Computed values

vacancy-ordered double perovskite Cl6K2Ti was studied in B3LYP, where its calculated smallest direct gap equals 3.778 eV.
Pt2SSe3 (P3m1) (+1.2% uniaxial strain along [11-20]) was studied in PBE+D3(BJ), where its cell parameter a equals 3.725 angstrom, its cell length c equals 9.488 angstrom, its density ρ equals 9.524 g cm⁻³, its average nearest-neighbor distance equals 2.486 angstrom, its minimum first-shell coordination distance d_min of Pt equals 2.439 angstrom and its longest center-to-vertex distance in the Pt coordination polyhedron equals 2.521 angstrom.